First-principles data

BaCaZn2Ga2 in P-3m1, Cd substituting for Ga, substituted fraction x = 1/8 by BEEF-vdW (remark: doubtful: it includes the strain energy of another functional's geometry) => substitution energy E_sub 0.4 eV